Task: estimate the DFT (LDA) result for Bi substituting for S (site 1 of 2) in InPS2Se2 (P1) (1 in 12).
Answer: total spin magnetic moment of the cell 1 μB and largest local magnetic moment (spin contribution) 0.750 μB

Task: estimate the DFT-r2SCAN result for the point defect Nb(Mo) (site 1 of 2) in MoSrN3 (#1) (site fraction 1/6).
Answer: total spin magnetic moment of the cell 1 μB and largest local magnetic moment (spin contribution) 0.212 μB

Q: What does rVV10 give for a neutral I vacancy in CaI2 (R-3m) (36-atom cell)?
A: The total spin magnetic moment of the cell is 1 μB and the largest local magnetic moment (spin contribution) is 0.086 μB.

Q: What does BLYP give for B substituting for C in K2MgC2O6 (R-3m) (1 in 8)?
A: The total spin magnetic moment of the cell is 0.973 μB and the largest local magnetic moment (spin contribution) is 0.214 μB.

Q: What does WC give for the point defect Bi(Ge) in La2MgGeO6 (#148) (site fraction 1/7)?
A: The total spin magnetic moment of the cell is 1 μB and the largest local magnetic moment (spin contribution) is 0.204 μB.

Q: What does AM05 give for a neutral Bi vacancy (8-fold site) in Ba5Bi2O2 (P4/mmm) (36-atom cell) (remark: doubtful: the moment doesn't fit the electron count, so bands are partly filled on this k-mesh)?
A: The total spin magnetic moment of the cell is 0.661 μB and the largest local magnetic moment (spin contribution) is 0.006 μB.

Q: What does DFT-PBEsol give for the point defect Li(Sn) (next to 3 S and 3 Te) in ordered Pb2SnS1.5Te1.5 (#156) (site fraction 1/6) (remark: doubtful)?
A: The total spin magnetic moment of the cell is 0.481 μB and the largest local magnetic moment (spin contribution) is 0.043 μB.

Task: estimate the revTPSS result for the point defect Nb(Hf) in SnHfSrRaO6 (#216) (site fraction 1/4).
Answer: total spin magnetic moment of the cell 1 μB and largest local magnetic moment (spin contribution) 0.714 μB

Q: What does HLE17 give for the neutral point defect V(H) (site 4 of 4) in H4MnPO5F (#2) (supercell size: 24 atoms)?
A: The total spin magnetic moment of the cell is 9 μB and the largest local magnetic moment (spin contribution) is 4.685 μB.

Task: estimate the DFT-HSE06 result for the point defect S(N) (next to 2 Cr) in CrU2N3 (#71) (16.7% S-doped) (remark: doubtful).
Answer: total spin magnetic moment of the cell 2.024 μB and largest local magnetic moment (spin contribution) 2.762 μB

Q: What does DFT-PBEsol give for the point defect Gd(In) in InSb (site fraction 1/16) (remark: doubtful)?
A: The total spin magnetic moment of the cell is 7.225 μB and the largest local magnetic moment (spin contribution) is 7.013 μB.

Q: What does DFT (LDA) give for a neutral I vacancy (5-fold site) in vacancy-ordered double perovskite Rb2TeI6 (P4/mnc) (36-atom cell)?
A: The total spin magnetic moment of the cell is 1 μB and the largest local magnetic moment (spin contribution) is 0.516 μB.

Task: estimate the DFT (LDA) result for Ti substituting for Nb in NbSe2Cl2 (P-1) (1 in 6).
Answer: total spin magnetic moment of the cell 1 μB and largest local magnetic moment (spin contribution) 0.414 μB

Task: estimate the SOGGA11 result for the neutral point defect V(N) (site 2 of 8) in Al4GaB3N8 (#8) (supercell size: 32 atoms).
Answer: total spin magnetic moment of the cell 0.999 μB and largest local magnetic moment (spin contribution) 0.186 μB

Q: What does DFT-r2SCAN give for the point defect Te(Ca) in fluorite CaF2 (site fraction 1/8)?
A: The total spin magnetic moment of the cell is 2 μB and the largest local magnetic moment (spin contribution) is 0.649 μB.

Task: estimate the DFT-r2SCAN result for the point defect Mo(Al) in AlScO3 perovskite (site fraction 1/8).
Answer: total spin magnetic moment of the cell 3 μB

Q: What does BEEF-vdW give for Ag substituting for Si in Zn2SiO4 (I-42d) (1 in 8)?
A: The total spin magnetic moment of the cell is 3 μB and the largest local magnetic moment (spin contribution) is 0.746 μB.

Q: What does vdW-DF2 give for the point defect C(O) (4-fold site) in bridgmanite (MgSiO3) (site fraction 1/24)?
A: The total spin magnetic moment of the cell is 2 μB and the largest local magnetic moment (spin contribution) is 0.815 μB.

Q: What does PBEsol+SOC give for the point defect W(Sb) in BiCa2SbO6 (#148) (site fraction 1/4) (remark: doubtful: the moment doesn't fit the electron count, so bands are partly filled on this k-mesh)?
A: The total spin magnetic moment of the cell is 0.647 μB, the largest local magnetic moment (spin contribution) is 0.334 μB and the highest atom-resolved orbital moment mL in absolute value is 0.130 μB.

Q: What does DFT-r2SCAN give for the neutral point defect V(In) (site 3 of 4) in In7NP6 (#44) (supercell size: 28 atoms) (remark: doubtful: the moment doesn't fit the electron count, so bands are partly filled on this k-mesh)?
A: The total spin magnetic moment of the cell is 1.667 μB and the largest local magnetic moment (spin contribution) is 0.807 μB.

Task: estimate the PBEsol+D3(BJ) result for the point defect Ag(Zn) in sphalerite (ZnS) (site fraction 1/27) (remark: doubtful).
Answer: total spin magnetic moment of the cell 0.247 μB and largest local magnetic moment (spin contribution) 0.042 μB

Q: What does revTPSS give for Re substituting for Ta in double perovskite Sr2AlTaO6 (Fm-3m) (1 in 4)?
A: The total spin magnetic moment of the cell is 2 μB and the largest local magnetic moment (spin contribution) is 1.462 μB.

Q: What does PBEsol+U give for the point defect S(O) (site 3 of 3) in Fe3LaB4O12 (#155) (4.17% S-doped) (remark: not the ground state)?
A: The total spin magnetic moment of the cell is 30 μB and the largest local magnetic moment (spin contribution) is 4.326 μB.

Task: estimate the DFT-PBEsol result for V substituting for Sn in BeAg2SnS4 (I-4) (1 in 4).
Answer: total spin magnetic moment of the cell 1 μB and largest local magnetic moment (spin contribution) 0.925 μB